First-principles data

We ran revM06 on Sr₄BaS₅ (I4/mmm, no. 139) and found that its computed smallest direct gap is 4.737 eV.